* Cu<sub>2</sub>O(100) with a bridging OH density of 5.6 nm⁻², as a model of the native oxide on Cu, reaction MoCl5 → MoCl4* + Cl*, A = 1.43 nm², P = 10 Pa: transition-state theory on optB88-vdW//r²SCAN+rVV10 (remark: r2SCAN+rVV10 missed its lab check on sticking probabilities; a lower path may exist; a spin crossing wasn't calculated; an electron probably moves on adsorption; includes a rearrangement of the surface; the product can fall back, so it assumes a further step that takes 1 s; the product is barely a minimum; with estimated vibrations) log10(r<sub>net</sub> / s⁻¹) per site at 150 °C, competing reactions neglected -5.0, log10(r<sub>net</sub> / s⁻¹) per site at 250 °C, competing reactions neglected -4.0, log10(r<sub>net</sub> / s⁻¹) per site at 350 °C, competing reactions neglected -3.4, log10(r<sub>net</sub> / s⁻¹) per site at 450 °C, competing reactions neglected -3.0